Relaxed structures from a DFT study of the etch step (*Si)(*SiH)2Si(OCH3) + H2O(g) → (*Si)(*SiH)Si(OCH3)(OH) + *SiH2 (H2O breaking the Si-Si chain bond) on Si(110), with one H on each top Si atom

They can include metastable forms, forms that only their symmetry keeps from distorting, and reference structures, such as a clean host or a free molecule. Many lattices were held, and may come from another functional. Learned potentials proposed many of the starting structures, and made any amorphous part.

A slab (1 C, 26 H, 1 O and 60 Si atoms), relaxed in r2SCAN+rVV10 with the first 24 atoms held:
88
Lattice="11.531 0 0 0 10.8715 0 0 0 25" pbc="T T F"
H 0 0.874 6
H 3.844 0.874 6
H 7.687 0.874 6
H 1.922 3.203 6
H 5.766 3.203 6
H 9.609 3.203 6
H 0 6.309 6
H 3.844 6.309 6
H 7.687 6.309 6
H 1.922 8.639 6
H 5.766 8.639 6
H 9.609 8.639 6
Si 0 0 7.214
Si 3.844 0 7.214
Si 7.687 0 7.214
Si 1.922 4.077 7.214
Si 5.766 4.077 7.214
Si 9.609 4.077 7.214
Si 0 5.436 7.214
Si 3.844 5.436 7.214
Si 7.687 5.436 7.214
Si 1.922 9.513 7.214
Si 5.766 9.513 7.214
Si 9.609 9.513 7.214
Si 0 1.359 9.127
Si 3.843 1.358 9.127
Si 7.688 1.358 9.128
Si 1.922 2.717 9.127
Si 5.766 2.714 9.12
Si 9.609 2.717 9.127
Si 0 6.794 9.126
Si 3.842 6.797 9.125
Si 7.688 6.797 9.124
Si 1.92 8.153 9.126
Si 5.765 8.154 9.127
Si 9.61 8.153 9.126
Si 0 -0.001 11.044
Si 1.922 4.076 11.045
Si 5.765 4.082 11.028
Si 9.608 4.076 11.044
Si 0 5.432 11.043
Si 3.842 5.436 11.042
Si 7.687 5.436 11.039
Si 1.921 9.51 11.044
Si 5.765 9.514 11.044
Si 9.61 9.511 11.043
Si 3.841 10.87 11.046
Si 7.689 10.87 11.046
Si 5.765 2.715 12.934
Si -0.001 1.36 12.963
Si 3.843 1.358 12.965
Si 7.687 1.358 12.966
Si 1.923 2.718 12.965
Si 9.607 2.718 12.964
Si -0.001 6.788 12.962
Si 3.847 6.794 12.96
Si 7.682 6.796 12.956
Si 1.92 8.146 12.96
Si 9.61 8.147 12.958
Si 5.764 8.158 12.963
Si 5.767 4.061 14.847
Si 1.924 4.086 14.873
Si 9.604 4.087 14.873
Si 3.849 5.426 14.871
Si 7.682 5.429 14.867
Si 11.53 5.422 14.873
Si 1.923 9.516 14.864
Si 5.765 9.526 14.875
Si 9.608 9.516 14.863
Si 0 10.855 14.864
Si 3.84 10.863 14.876
Si 7.691 10.863 14.877
H 7.715 0.849 16.098
H -0.001 0.852 16.081
H 3.816 0.851 16.096
O 5.777 2.962 16.09
H 1.924 3.214 16.087
H 9.6 3.214 16.087
H 3.842 6.308 16.08
H 7.688 6.313 16.074
H 11.529 6.299 16.084
H 1.919 8.645 16.079
H 5.765 8.647 16.085
H 9.613 8.645 16.078
C 5.784 3.345 17.459
H 4.865 3.882 17.724
H 6.646 3.983 17.689
H 5.848 2.435 18.059

A slab (1 C, 28 H, 2 O and 60 Si atoms), relaxed in r2SCAN+rVV10 with the first 24 atoms held:
91
Lattice="11.531 0 0 0 10.8715 0 0 0 25" pbc="T T F"
H 0 0.874 6
H 3.844 0.874 6
H 7.687 0.874 6
H 1.922 3.203 6
H 5.766 3.203 6
H 9.609 3.203 6
H 0 6.309 6
H 3.844 6.309 6
H 7.687 6.309 6
H 1.922 8.639 6
H 5.766 8.639 6
H 9.609 8.639 6
Si 0 0 7.214
Si 3.844 0 7.214
Si 7.687 0 7.214
Si 1.922 4.077 7.214
Si 5.766 4.077 7.214
Si 9.609 4.077 7.214
Si 0 5.436 7.214
Si 3.844 5.436 7.214
Si 7.687 5.436 7.214
Si 1.922 9.513 7.214
Si 5.766 9.513 7.214
Si 9.609 9.513 7.214
Si 0 1.359 9.127
Si 3.843 1.357 9.129
Si 7.687 1.358 9.128
Si 1.922 2.716 9.127
Si 5.765 2.714 9.121
Si 9.608 2.717 9.128
Si 0 6.796 9.127
Si 3.842 6.798 9.124
Si 7.688 6.798 9.124
Si 1.921 8.154 9.127
Si 5.765 8.154 9.127
Si 9.609 8.154 9.127
Si 3.842 0.001 11.05
Si 7.687 0 11.048
Si 1.922 4.077 11.044
Si 5.766 4.084 11.028
Si 9.609 4.077 11.044
Si 0 5.433 11.042
Si 3.843 5.437 11.039
Si 7.688 5.438 11.039
Si 1.922 9.512 11.046
Si 5.764 9.514 11.045
Si 9.608 9.512 11.045
Si -0.001 10.869 11.044
Si 5.766 2.732 12.944
Si -0.001 1.358 12.961
Si 3.848 1.366 12.967
Si 7.683 1.366 12.963
Si 1.921 2.716 12.961
Si 9.609 2.717 12.962
Si 3.847 6.794 12.958
Si 7.683 6.792 12.96
Si 11.53 6.789 12.962
Si 1.919 8.147 12.961
Si 9.609 8.147 12.96
Si 5.766 8.157 12.965
Si 7.692 0 14.873
Si 1.913 4.081 14.87
Si 5.764 4.062 14.88
Si 9.606 4.082 14.872
Si 3.837 5.419 14.865
Si 7.685 5.425 14.873
Si 11.525 5.424 14.873
Si 1.924 9.517 14.864
Si 5.766 9.534 14.87
Si 9.606 9.52 14.863
Si 0.001 10.856 14.866
Si 3.838 10.868 14.877
H 3.812 0.849 16.101
H 0.003 0.854 16.083
H 7.714 0.855 16.095
O 5.764 2.928 16.081
H 1.915 3.209 16.085
H 9.61 3.208 16.085
H 3.78 6.327 16.058
H 7.735 6.326 16.066
H 11.528 6.296 16.087
H 1.922 8.649 16.082
H 5.769 8.657 16.084
H 9.603 8.654 16.082
C 5.446 3.184 17.451
H 5.063 6.682 17.514
H 4.366 3.336 17.567
H 5.968 4.067 17.828
H 6.494 7.028 17.878
H 5.742 2.305 18.025
O 5.744 6.501 18.173

A slab (1 C, 28 H, 2 O and 60 Si atoms), relaxed in r2SCAN+rVV10 with the first 24 atoms held:
91
Lattice="11.531 0 0 0 10.8715 0 0 0 25" pbc="T T F"
H 0 0.874 6
H 3.844 0.874 6
H 7.687 0.874 6
H 1.922 3.203 6
H 5.766 3.203 6
H 9.609 3.203 6
H 0 6.309 6
H 3.844 6.309 6
H 7.687 6.309 6
H 1.922 8.639 6
H 5.766 8.639 6
H 9.609 8.639 6
Si 0 0 7.214
Si 3.844 0 7.214
Si 7.687 0 7.214
Si 1.922 4.077 7.214
Si 5.766 4.077 7.214
Si 9.609 4.077 7.214
Si 0 5.436 7.214
Si 3.844 5.436 7.214
Si 7.687 5.436 7.214
Si 1.922 9.513 7.214
Si 5.766 9.513 7.214
Si 9.609 9.513 7.214
Si 3.856 1.367 9.123
Si 7.682 1.363 9.137
Si 11.512 1.377 9.11
Si 1.924 2.704 9.115
Si 9.596 2.726 9.124
Si 0.003 6.792 9.121
Si 3.854 6.791 9.118
Si 7.684 6.781 9.138
Si 9.607 8.143 9.118
Si 1.926 8.153 9.123
Si 5.773 8.154 9.125
Si 5.766 2.735 9.167
Si 3.863 0.023 11.046
Si 11.502 0.031 11.022
Si 1.928 4.052 11.031
Si 0.008 5.402 11.015
Si 3.841 5.418 11.025
Si 5.784 9.532 11.028
Si 9.605 9.504 11.025
Si 1.902 9.593 10.981
Si 7.705 0.011 11.065
Si 9.605 4.056 11.06
Si 7.681 5.411 11.06
Si 5.771 4.05 11.152
Si 3.749 6.955 12.786
Si 0.015 6.796 12.886
Si 9.602 8.086 12.896
Si 5.754 8.152 12.919
Si 1.844 8.263 12.873
Si 3.876 1.347 12.998
Si 7.726 1.298 13.046
Si 0.004 1.356 12.967
Si 1.944 2.693 12.953
Si 9.617 2.716 13.001
Si 7.654 6.756 12.975
Si 5.817 2.679 13.122
H 4.983 4.957 14.358
Si 3.683 5.633 14.649
Si 1.935 4.112 14.814
Si 0.048 5.479 14.809
Si 9.663 9.386 14.812
Si 9.681 4.144 14.871
Si 7.74 5.464 14.949
Si 5.757 9.449 14.858
Si 1.915 9.52 14.851
Si 7.741 10.685 14.897
Si 3.857 10.826 14.886
Si 11.511 10.83 14.856
Si 6.217 3.683 15.28
H 3.896 6.355 15.944
O 7.21 2.543 15.955
H 0.079 6.354 16.021
H 5.717 8.536 16.042
H 9.726 8.508 16.02
H 1.897 8.577 16.011
H 3.863 0.818 16.105
H 11.45 0.811 16.083
H 2.027 3.338 16.087
H 9.822 3.311 16.1
H 7.823 6.402 16.112
H 7.852 0.371 16.261
O 5.091 3.747 16.495
H 4.631 4.57 16.677
C 7.527 2.596 17.343
H 8.399 1.96 17.514
H 7.774 3.618 17.656
H 6.685 2.239 17.94

A slab (1 C, 28 H, 2 O and 60 Si atoms), relaxed in r2SCAN+rVV10 with the first 24 atoms held:
91
Lattice="11.531 0 0 0 10.8715 0 0 0 25" pbc="T T F"
H 0 0.874 6
H 3.844 0.874 6
H 7.687 0.874 6
H 1.922 3.203 6
H 5.766 3.203 6
H 9.609 3.203 6
H 0 6.309 6
H 3.844 6.309 6
H 7.687 6.309 6
H 1.922 8.639 6
H 5.766 8.639 6
H 9.609 8.639 6
Si 0 0 7.214
Si 3.844 0 7.214
Si 7.687 0 7.214
Si 1.922 4.077 7.214
Si 5.766 4.077 7.214
Si 9.609 4.077 7.214
Si 0 5.436 7.214
Si 3.844 5.436 7.214
Si 7.687 5.436 7.214
Si 1.922 9.513 7.214
Si 5.766 9.513 7.214
Si 9.609 9.513 7.214
Si 0 1.359 9.127
Si 3.843 1.358 9.128
Si 7.688 1.358 9.128
Si 1.922 2.717 9.127
Si 5.766 2.714 9.121
Si 9.609 2.717 9.127
Si 0 6.795 9.127
Si 3.843 6.798 9.124
Si 7.688 6.797 9.125
Si 1.921 8.154 9.127
Si 5.766 8.154 9.127
Si 9.61 8.154 9.127
Si 0 -0.001 11.046
Si 3.843 0 11.049
Si 7.689 0 11.048
Si 1.921 4.075 11.046
Si 5.766 4.083 11.028
Si 9.609 4.076 11.045
Si 0 5.433 11.043
Si 3.842 5.435 11.038
Si 7.688 5.436 11.039
Si 1.922 9.512 11.045
Si 5.766 9.515 11.045
Si 9.61 9.512 11.045
Si 5.766 2.725 12.94
Si -0.001 1.358 12.965
Si 3.846 1.361 12.969
Si 7.686 1.363 12.966
Si 1.922 2.716 12.965
Si 9.609 2.718 12.966
Si -0.001 6.788 12.962
Si 3.847 6.796 12.954
Si 7.684 6.791 12.959
Si 1.919 8.148 12.959
Si 9.609 8.147 12.959
Si 5.767 8.155 12.963
Si 1.919 4.084 14.873
Si 5.77 4.064 14.863
Si 9.606 4.085 14.875
Si 3.844 5.422 14.859
Si 7.687 5.431 14.874
Si 11.529 5.424 14.874
Si 1.924 9.514 14.865
Si 5.766 9.532 14.868
Si 9.606 9.516 14.864
Si 0 10.854 14.869
Si 3.839 10.866 14.88
Si 7.692 10.868 14.877
H 3.817 0.849 16.103
H -0.001 0.851 16.086
H 7.711 0.854 16.098
O 5.761 2.95 16.085
H 1.926 3.213 16.088
H 9.607 3.212 16.088
H 0 6.3 16.085
H 3.798 6.328 16.053
H 7.712 6.323 16.072
H 1.923 8.642 16.08
H 5.769 8.65 16.079
H 9.604 8.645 16.08
H 5.156 6.75 17.433
C 5.652 3.304 17.463
H 4.685 3.778 17.67
H 6.443 3.999 17.761
H 5.73 2.385 18.047
O 5.728 6.571 18.188
H 6.353 7.302 18.185

A slab (1 C, 28 H, 2 O and 60 Si atoms), relaxed in r2SCAN+rVV10 with the first 24 atoms held:
91
Lattice="11.531 0 0 0 10.8715 0 0 0 25" pbc="T T F"
H 0 0.874 6
H 3.844 0.874 6
H 7.687 0.874 6
H 1.922 3.203 6
H 5.766 3.203 6
H 9.609 3.203 6
H 0 6.309 6
H 3.844 6.309 6
H 7.687 6.309 6
H 1.922 8.639 6
H 5.766 8.639 6
H 9.609 8.639 6
Si 0 0 7.214
Si 3.844 0 7.214
Si 7.687 0 7.214
Si 1.922 4.077 7.214
Si 5.766 4.077 7.214
Si 9.609 4.077 7.214
Si 0 5.436 7.214
Si 3.844 5.436 7.214
Si 7.687 5.436 7.214
Si 1.922 9.513 7.214
Si 5.766 9.513 7.214
Si 9.609 9.513 7.214
Si 0 1.359 9.127
Si 3.843 1.358 9.128
Si 7.688 1.358 9.128
Si 1.922 2.717 9.127
Si 5.766 2.714 9.121
Si 9.609 2.717 9.127
Si 0.001 6.794 9.127
Si 3.843 6.798 9.124
Si 7.689 6.797 9.125
Si 1.921 8.154 9.126
Si 5.767 8.154 9.127
Si 9.611 8.154 9.126
Si 0.001 0 11.045
Si 3.843 0.001 11.049
Si 7.69 0.001 11.049
Si 1.922 4.075 11.046
Si 5.766 4.082 11.028
Si 9.609 4.075 11.045
Si 0 5.432 11.043
Si 3.843 5.436 11.038
Si 7.688 5.436 11.039
Si 1.922 9.512 11.044
Si 5.766 9.515 11.045
Si 9.611 9.512 11.044
Si 5.767 2.724 12.939
Si 0 1.36 12.964
Si 3.847 1.362 12.968
Si 7.687 1.361 12.968
Si 1.923 2.717 12.966
Si 9.609 2.719 12.967
Si 0.001 6.789 12.962
Si 3.848 6.796 12.954
Si 7.685 6.792 12.958
Si 1.921 8.148 12.959
Si 9.61 8.147 12.958
Si 5.768 8.155 12.962
Si 1.921 4.086 14.874
Si 5.771 4.064 14.861
Si 9.607 4.087 14.875
Si -0.001 5.425 14.875
Si 3.846 5.423 14.86
Si 7.687 5.432 14.873
Si 1.925 9.515 14.865
Si 5.766 9.531 14.868
Si 9.609 9.515 14.863
Si 0.001 10.855 14.867
Si 3.84 10.866 14.879
Si 7.694 10.865 14.88
H 3.819 0.85 16.102
H 7.713 0.848 16.103
H 0 0.852 16.084
O 5.767 2.95 16.084
H 1.926 3.214 16.089
H 9.607 3.213 16.088
H 0 6.302 16.085
H 3.804 6.33 16.054
H 7.708 6.325 16.072
H 1.924 8.643 16.079
H 5.767 8.647 16.078
H 9.614 8.643 16.078
H 5.2 6.796 17.423
C 5.686 3.309 17.463
H 4.732 3.801 17.685
H 6.494 3.991 17.746
H 5.759 2.39 18.047
O 5.679 6.562 18.227
H 6.307 7.282 18.34

A slab (1 C, 28 H, 2 O and 60 Si atoms), relaxed in r2SCAN+rVV10 with the first 24 atoms held:
91
Lattice="11.531 0 0 0 10.8715 0 0 0 25" pbc="T T F"
H 0 0.874 6
H 3.844 0.874 6
H 7.687 0.874 6
H 1.922 3.203 6
H 5.766 3.203 6
H 9.609 3.203 6
H 0 6.309 6
H 3.844 6.309 6
H 7.687 6.309 6
H 1.922 8.639 6
H 5.766 8.639 6
H 9.609 8.639 6
Si 0 0 7.214
Si 3.844 0 7.214
Si 7.687 0 7.214
Si 1.922 4.077 7.214
Si 5.766 4.077 7.214
Si 9.609 4.077 7.214
Si 0 5.436 7.214
Si 3.844 5.436 7.214
Si 7.687 5.436 7.214
Si 1.922 9.513 7.214
Si 5.766 9.513 7.214
Si 9.609 9.513 7.214
Si -0.001 1.359 9.126
Si 3.845 1.359 9.128
Si 7.686 1.359 9.127
Si 1.922 2.716 9.125
Si 5.765 2.718 9.127
Si 9.608 2.716 9.124
Si 0 6.796 9.125
Si 3.844 6.796 9.125
Si 7.686 6.796 9.127
Si 1.922 8.154 9.126
Si 5.765 8.154 9.128
Si 9.608 8.153 9.126
Si 3.844 0.002 11.048
Si 7.686 0.001 11.046
Si 1.922 4.077 11.04
Si 5.766 4.079 11.045
Si 9.608 4.078 11.038
Si 0 5.434 11.039
Si 3.844 5.435 11.041
Si 7.686 5.436 11.045
Si 1.923 9.515 11.042
Si 5.765 9.513 11.047
Si 9.606 9.513 11.043
Si 11.529 10.87 11.042
Si 3.844 1.361 12.969
Si 7.687 1.361 12.965
Si 11.529 1.359 12.959
Si 1.92 2.717 12.957
Si 5.765 2.721 12.966
Si 9.608 2.719 12.953
Si 3.845 6.797 12.955
Si 7.682 6.788 12.969
Si 11.529 6.798 12.95
Si 9.605 8.148 12.956
Si 1.921 8.152 12.956
Si 5.767 8.156 12.968
Si 1.908 4.093 14.857
Si 5.753 4.075 14.889
Si 9.611 4.09 14.856
Si 3.833 5.434 14.867
Si 7.681 5.423 14.889
Si 11.524 5.438 14.859
Si 1.922 9.516 14.865
Si 5.764 9.526 14.879
Si 9.609 9.512 14.863
Si 3.838 10.864 14.878
Si 7.692 10.859 14.871
Si 11.529 10.855 14.862
H 3.816 0.854 16.097
H 7.717 0.851 16.089
H 11.524 0.854 16.079
H 1.889 3.217 16.069
H 9.658 3.196 16.052
H 3.813 6.318 16.073
H 7.7 6.303 16.097
H 11.527 6.308 16.074
H 1.914 8.644 16.079
H 9.614 8.635 16.074
H 5.768 8.651 16.09
O 5.741 3.046 16.203
H 3.983 3.508 17.229
H 7.443 2.757 17.295
C 5.053 3.378 17.419
H 5.465 4.288 17.865
H 8.764 2.582 18.04
H 5.2 2.553 18.115
O 7.863 2.895 18.156

A slab (1 C, 28 H, 2 O and 60 Si atoms), relaxed in r2SCAN+rVV10 with the first 24 atoms held:
91
Lattice="11.531 0 0 0 10.8715 0 0 0 25" pbc="T T F"
H 0 0.874 6
H 3.844 0.874 6
H 7.687 0.874 6
H 1.922 3.203 6
H 5.766 3.203 6
H 9.609 3.203 6
H 0 6.309 6
H 3.844 6.309 6
H 7.687 6.309 6
H 1.922 8.639 6
H 5.766 8.639 6
H 9.609 8.639 6
Si 0 0 7.214
Si 3.844 0 7.214
Si 7.687 0 7.214
Si 1.922 4.077 7.214
Si 5.766 4.077 7.214
Si 9.609 4.077 7.214
Si 0 5.436 7.214
Si 3.844 5.436 7.214
Si 7.687 5.436 7.214
Si 1.922 9.513 7.214
Si 5.766 9.513 7.214
Si 9.609 9.513 7.214
Si 0.001 1.359 9.126
Si 3.844 1.359 9.127
Si 7.687 1.359 9.128
Si 1.922 2.716 9.124
Si 5.765 2.717 9.126
Si 9.609 2.716 9.125
Si 0 6.797 9.124
Si 3.844 6.796 9.127
Si 7.687 6.796 9.125
Si 1.923 8.153 9.126
Si 5.766 8.154 9.127
Si 9.609 8.154 9.126
Si 3.845 0 11.045
Si 7.686 0.002 11.048
Si 1.923 4.078 11.037
Si 5.764 4.08 11.042
Si 9.609 4.077 11.04
Si 0 5.434 11.038
Si 3.844 5.437 11.045
Si 7.687 5.435 11.041
Si 1.925 9.512 11.043
Si 5.766 9.513 11.047
Si 9.607 9.514 11.043
Si 0.001 10.869 11.043
Si 0 6.799 12.949
Si 0.001 1.359 12.959
Si 3.843 1.361 12.963
Si 7.686 1.362 12.967
Si 1.922 2.719 12.951
Si 5.764 2.722 12.963
Si 9.61 2.717 12.956
Si 3.847 6.788 12.969
Si 7.684 6.794 12.957
Si 1.925 8.148 12.957
Si 5.764 8.155 12.968
Si 9.608 8.151 12.957
Si 1.917 4.091 14.854
Si 5.773 4.072 14.888
Si 9.621 4.092 14.856
Si 0.004 5.438 14.857
Si 3.847 5.423 14.889
Si 7.694 5.429 14.87
Si 1.922 9.514 14.864
Si 5.766 9.527 14.877
Si 9.608 9.517 14.865
Si 0.001 10.856 14.864
Si 3.838 10.861 14.869
Si 7.692 10.864 14.875
H 1.869 3.195 16.049
H 3.813 0.849 16.089
H 0.005 0.854 16.081
H 7.715 0.853 16.095
H 9.644 3.217 16.069
H 0.004 6.306 16.073
H 3.827 6.301 16.099
H 7.712 6.311 16.077
H 1.918 8.643 16.079
H 9.614 8.646 16.079
H 5.764 8.654 16.09
O 5.774 3.037 16.198
H 7.552 3.473 17.202
H 4.085 2.764 17.304
C 6.486 3.332 17.408
H 6.08 4.224 17.892
H 2.745 2.635 18.025
H 6.358 2.482 18.078
O 3.664 2.875 18.169

A slab (1 C, 28 H, 2 O and 60 Si atoms), relaxed in r2SCAN+rVV10 with the first 24 atoms held:
91
Lattice="11.531 0 0 0 10.8715 0 0 0 25" pbc="T T F"
H 0 0.874 6
H 3.844 0.874 6
H 7.687 0.874 6
H 1.922 3.203 6
H 5.766 3.203 6
H 9.609 3.203 6
H 0 6.309 6
H 3.844 6.309 6
H 7.687 6.309 6
H 1.922 8.639 6
H 5.766 8.639 6
H 9.609 8.639 6
Si 0 0 7.214
Si 3.844 0 7.214
Si 7.687 0 7.214
Si 1.922 4.077 7.214
Si 5.766 4.077 7.214
Si 9.609 4.077 7.214
Si 0 5.436 7.214
Si 3.844 5.436 7.214
Si 7.687 5.436 7.214
Si 1.922 9.513 7.214
Si 5.766 9.513 7.214
Si 9.609 9.513 7.214
Si 0.018 1.375 9.112
Si 3.848 1.362 9.136
Si 7.676 1.365 9.124
Si 1.934 2.725 9.123
Si 9.607 2.705 9.117
Si 3.846 6.784 9.137
Si 7.678 6.791 9.121
Si 11.527 6.792 9.12
Si 1.922 8.143 9.118
Si 5.759 8.154 9.126
Si 9.604 8.153 9.122
Si 5.766 2.732 9.159
Si 0.026 0.029 11.025
Si 7.67 0.017 11.045
Si 9.599 4.057 11.03
Si 7.691 5.428 11.035
Si 11.521 5.406 11.016
Si 1.924 9.5 11.029
Si 5.749 9.525 11.035
Si 9.628 9.584 10.986
Si 3.825 0.003 11.06
Si 1.924 4.061 11.055
Si 5.762 4.057 11.13
Si 3.848 5.414 11.058
Si 7.788 6.927 12.831
Si 11.518 6.795 12.893
Si 1.933 8.082 12.902
Si 5.787 8.146 12.929
Si 9.681 8.254 12.882
Si 3.801 1.298 13.031
Si 7.658 1.351 12.989
Si 11.52 1.362 12.965
Si 1.911 2.716 12.991
Si 9.583 2.709 12.958
Si 3.883 6.752 12.981
Si 5.712 2.674 13.078
H 6.492 5.032 14.359
Si 7.815 5.634 14.733
Si 9.579 4.122 14.829
Si 11.482 5.472 14.814
Si 1.864 9.392 14.811
Si 1.853 4.132 14.868
Si 3.8 5.443 14.947
Si 5.762 9.458 14.863
Si 9.615 9.526 14.854
Si 3.779 10.699 14.89
Si 0.017 10.837 14.853
Si 7.667 10.828 14.876
Si 5.373 3.695 15.214
O 4.443 2.549 15.986
H 7.634 6.429 15.974
H 11.465 6.351 16.024
H 1.81 8.521 16.026
H 9.627 8.595 16.024
H 0.084 0.818 16.081
H 7.66 0.823 16.102
H 1.736 3.284 16.09
H 9.546 3.313 16.084
H 3.736 6.374 16.117
H 5.802 8.561 16.058
H 3.652 0.422 16.239
O 6.637 3.838 16.304
H 6.763 3.052 16.847
C 4.1 2.684 17.358
H 3.231 2.054 17.56
H 3.848 3.722 17.613
H 4.924 2.356 18.004

A slab (1 C, 28 H, 2 O and 60 Si atoms), relaxed in r2SCAN+rVV10 with the first 24 atoms held:
91
Lattice="11.531 0 0 0 10.8715 0 0 0 25" pbc="T T F"
H 0 0.874 6
H 3.844 0.874 6
H 7.687 0.874 6
H 1.922 3.203 6
H 5.766 3.203 6
H 9.609 3.203 6
H 0 6.309 6
H 3.844 6.309 6
H 7.687 6.309 6
H 1.922 8.639 6
H 5.766 8.639 6
H 9.609 8.639 6
Si 0 0 7.214
Si 3.844 0 7.214
Si 7.687 0 7.214
Si 1.922 4.077 7.214
Si 5.766 4.077 7.214
Si 9.609 4.077 7.214
Si 0 5.436 7.214
Si 3.844 5.436 7.214
Si 7.687 5.436 7.214
Si 1.922 9.513 7.214
Si 5.766 9.513 7.214
Si 9.609 9.513 7.214
Si 0.018 1.376 9.111
Si 3.849 1.362 9.136
Si 7.676 1.365 9.124
Si 1.934 2.725 9.123
Si 9.608 2.705 9.117
Si 3.846 6.784 9.137
Si 7.677 6.79 9.121
Si 11.527 6.792 9.12
Si 1.922 8.143 9.118
Si 5.759 8.154 9.126
Si 9.604 8.153 9.122
Si 5.766 2.733 9.16
Si 0.026 0.03 11.024
Si 7.67 0.018 11.045
Si 9.6 4.058 11.03
Si 7.691 5.428 11.034
Si 11.522 5.406 11.016
Si 1.924 9.501 11.028
Si 5.749 9.525 11.034
Si 9.629 9.585 10.985
Si 3.826 0.003 11.059
Si 1.925 4.06 11.055
Si 5.762 4.057 11.134
Si 3.849 5.414 11.059
Si 7.789 6.928 12.829
Si 11.519 6.795 12.892
Si 1.933 8.085 12.902
Si 5.788 8.145 12.926
Si 9.682 8.255 12.88
Si 3.802 1.299 13.031
Si 7.658 1.351 12.991
Si 11.52 1.362 12.965
Si 1.911 2.716 12.99
Si 9.583 2.709 12.959
Si 3.883 6.753 12.982
Si 5.712 2.674 13.084
H 6.496 5.029 14.361
Si 7.818 5.636 14.732
Si 9.581 4.122 14.829
Si 11.483 5.473 14.814
Si 1.865 9.394 14.812
Si 1.854 4.133 14.866
Si 3.8 5.445 14.949
Si 5.763 9.456 14.861
Si 9.616 9.524 14.853
Si 3.782 10.7 14.89
Si 0.017 10.838 14.854
Si 7.668 10.825 14.876
Si 5.372 3.699 15.222
O 4.446 2.556 16.003
H 7.644 6.434 15.971
H 11.468 6.351 16.023
H 1.811 8.522 16.025
H 9.629 8.591 16.022
H 0.083 0.818 16.083
H 7.659 0.817 16.102
H 1.735 3.28 16.084
H 9.55 3.314 16.083
H 3.734 6.372 16.122
H 5.802 8.556 16.053
H 3.657 0.43 16.236
O 6.64 3.846 16.306
H 6.752 3.07 16.866
C 4.075 2.709 17.366
H 3.23 2.046 17.57
H 3.773 3.739 17.594
H 4.9 2.432 18.034

A slab (1 C, 28 H, 2 O and 60 Si atoms), relaxed in r2SCAN+rVV10 with the first 24 atoms held:
91
Lattice="11.531 0 0 0 10.8715 0 0 0 25" pbc="T T F"
H 0 0.874 6
H 3.844 0.874 6
H 7.687 0.874 6
H 1.922 3.203 6
H 5.766 3.203 6
H 9.609 3.203 6
H 0 6.309 6
H 3.844 6.309 6
H 7.687 6.309 6
H 1.922 8.639 6
H 5.766 8.639 6
H 9.609 8.639 6
Si 0 0 7.214
Si 3.844 0 7.214
Si 7.687 0 7.214
Si 1.922 4.077 7.214
Si 5.766 4.077 7.214
Si 9.609 4.077 7.214
Si 0 5.436 7.214
Si 3.844 5.436 7.214
Si 7.687 5.436 7.214
Si 1.922 9.513 7.214
Si 5.766 9.513 7.214
Si 9.609 9.513 7.214
Si 0.019 1.377 9.11
Si 3.849 1.363 9.137
Si 7.675 1.366 9.123
Si 1.935 2.726 9.123
Si 9.607 2.704 9.115
Si 3.847 6.782 9.138
Si 7.677 6.791 9.118
Si 11.528 6.792 9.12
Si 1.924 8.143 9.118
Si 5.758 8.154 9.125
Si 9.605 8.153 9.122
Si 5.765 2.735 9.167
Si 0.029 0.03 11.02
Si 7.667 0.023 11.047
Si 9.602 4.053 11.029
Si 7.689 5.419 11.025
Si 11.523 5.403 11.014
Si 1.926 9.503 11.026
Si 5.746 9.531 11.029
Si 9.628 9.593 10.98
Si 3.825 0.011 11.065
Si 1.926 4.057 11.059
Si 3.849 5.411 11.059
Si 5.76 4.05 11.152
Si 7.783 6.957 12.787
Si 11.515 6.795 12.886
Si 1.929 8.085 12.897
Si 5.777 8.152 12.92
Si 9.688 8.265 12.875
Si 3.806 1.297 13.046
Si 7.656 1.348 12.999
Si 11.528 1.355 12.965
Si 1.915 2.715 12.999
Si 9.588 2.694 12.951
Si 3.877 6.754 12.975
Si 5.715 2.679 13.124
H 6.542 4.962 14.355
Si 7.845 5.633 14.648
Si 9.593 4.112 14.813
Si 11.481 5.478 14.81
Si 1.867 9.384 14.813
Si 1.848 4.141 14.871
Si 3.788 5.461 14.947
Si 5.774 9.451 14.859
Si 9.616 9.523 14.853
Si 3.788 10.683 14.897
Si 0.022 10.831 14.855
Si 7.673 10.828 14.888
Si 5.313 3.683 15.281
H 7.629 6.353 15.944
O 4.327 2.54 15.962
H 11.449 6.355 16.021
H 1.805 8.507 16.021
H 5.814 8.541 16.045
H 9.632 8.579 16.013
H 0.086 0.816 16.08
H 7.661 0.822 16.106
H 1.715 3.308 16.1
H 9.503 3.336 16.084
H 3.709 6.401 16.108
H 3.675 0.371 16.26
O 6.44 3.758 16.496
H 6.885 4.59 16.681
C 4.021 2.588 17.354
H 3.136 1.971 17.527
H 3.802 3.612 17.68
H 4.859 2.204 17.94
